Calculated properties

GGA-PBEsol gives Y4KGe5 in Cmcm, no. 63 a net magnetic moment μ of 0.0 μB per atom.
r²SCAN predicts that Ti3ZrN4 in Pm-3m, no. 221 has a volumetric mass density of 5.89 g/cc, an energy relative to competing phases of 74 meV atom⁻¹, an atomization energy per atom of 6.73 eV per atom and a total DOS at the Fermi energy of 0.41 per eV per atom.
r²SCAN gives Y9ON6F5 in Cm, no. 8 a shear modulus of 86 GPa and a modulus of elasticity in tension of 214 GPa.
r²SCAN gives InRbO2 in Pna21, no. 33 a shear modulus of 18 GPa and a modulus of elasticity in tension of 48 GPa.
r²SCAN gives Hf2KN3 in I4/mmm, no. 139 (species: K N2, start: crystal) (remark: the crystal is unstable) a mean energy to give off all its K as a solid of 0.86 eV per K atom and a mean ΔE for complete N2 loss of 6.40 eV per molecule.
r²SCAN predicts that As2O3 in Cc, no. 9 has a net magnetic moment μ of 0.0 μB per atom.
r²SCAN+U predicts that Cu5NiMn6O16 in C2221 has a volumetric mass density of 5.61 g/cc, an energy relative to competing phases of 9 meV atom⁻¹ and a total DOS at the Fermi energy of 0.07 per eV per atom.
r²SCAN predicts that Al5Zn3Be2As5Te5 in P2221, no. 17 has a volumetric mass density of 4.63 g/cc, an energy relative to competing phases of 23 meV atom⁻¹ and an atomization energy per atom of 3.34 eV per atom.
r²SCAN+rVV10 predicts that SnPbCs2Te4 in P-1, no. 2 has a shear modulus of 4 GPa and a modulus of elasticity in tension of 12 GPa.
r²SCAN+U+rVV10 gives ReMoCsO7 in Cc, no. 9 a volumetric mass density of 5.62 g/cc.
HSE gives SnO5S in C2/c, no. 15 a computed E_g^dir of 5.01 eV, a computed electronic band gap E_g with SOC included of 4.94 eV, a volumetric mass density of 4.11 g/cc and an energy relative to competing phases of 17 meV atom⁻¹.
r²SCAN predicts that CrAg2Ge8Te11(100) surface in P1, no. 1 has a surface energy of 0.3 J/m².
RPBE predicts that SnAlPt8Ge6(011) surface in Pm, no. 6 (slab: large) has a DFT (RPBE) adsorption energy for O* of 0.56 eV, an E_ads of CO (RPBE) of -0.72 eV and an energy of adsorption of O minus that of CO using the Hammer–Hansen–Nørskov revised PBE (RPBE) functional of 1.29 eV.
r²SCAN gives PbPt2Sb in Pmmn, no. 59 an incompressibility of 119 GPa.
r²SCAN+rVV10 gives SnPd5CsTe2 in P4/mmm, no. 123 a mean atomic volume of 23 Å³/atom.
HSE predicts that Tl2CaC2N4 in P-3m1, no. 164 has a computed VBM–CBM gap of 2.9 eV.
r²SCANh gives Ta7Li4PoO22 in R3, no. 146 a mean atomic volume of 12 Å³/atom.
r²SCAN predicts that TaP(20-21) surface in P63/mmc, no. 194 has an E_vac − E_F of 4.2 eV.
HSE predicts that Sr3ZnGaAsO4 in P4/nmm has a computed E_g^dir of 1.06 eV and a computed electronic band gap E_g with SOC included of 0.95 eV.
r²SCAN predicts that KNi4As2 in R-3m has a net magnetic moment μ of 0.0 μB per atom.
HSE predicts that GaInAuAgO4 in P2/c, no. 13 has a net magnetic moment μ of 0.0 μB per atom.
r²SCAN predicts that PtK3O4 in P2/c, no. 13 has a net magnetic moment μ of 0.0 μB per atom.
r²SCAN predicts that K2PdSb2 in Cmcm has a volumetric mass density of 4.31 g/cc, an energy relative to competing phases of -22 meV atom⁻¹ and an atomization energy per atom of 2.77 eV per atom.
r²SCAN predicts that the (0001) surface of Hf2Ti4HgC4Cl3 in P-3m1 (remark: on the Cl side of (0001), O next to Ti, H to C) has a dissociative chemisorption energy of H2O with fragments on neighbouring sites at the r²SCAN level of -1.19 eV.
r²SCAN+rVV10 predicts that MgHg10TcSe4S8 in P1 has a net magnetic moment μ of 0.0 μB per atom.
r²SCAN gives Ta9Zr4C11 in P-1, no. 2 a shear modulus of 174 GPa and a modulus of elasticity in tension of 425 GPa.
derived from HSE06, and from the study of doping limits (r²SCAN+rVV10, against HSE06's band edges) predicts that Ge8Te7Se in R3m, no. 160 has a width of the Fermi-level window between the doping limits of 0.56 eV.
r²SCAN+rVV10 predicts that BN2S2OF7 in P21/m has a volumetric mass density of 2.52 g/cc, an energy relative to competing phases of 255 meV atom⁻¹ and an atomization energy per atom of 3.94 eV per atom.
HSE gives V2Mg3O8 in P4332, no. 212 a net magnetic moment μ of 0.0 μB per atom.
r²SCAN gives Ir2Mn(010) surface in Cmcm, no. 63 a surface energy of 2.3 J/m².
r²SCAN+rVV10 gives TaMn2Se6 in C2/m, no. 12 a net magnetic moment μ of 0.8 μB per atom.
r²SCAN predicts that NiAs-type SnAu has an incompressibility of 86 GPa.